compound; symmetry; method; states at the Fermi level [per eV per atom]
PtRh4Ru4; I4/mmm; r²SCAN; 0.93